Sr2MgZr3N6 in C2/m, no. 12 / LDA (remark: doubtful: the cell and its end members may not have kept one structure) / enthalpy of mixing ΔH_mix from the R-3m end members SrZrN2 and MgZrN2: 70.34 meV/atom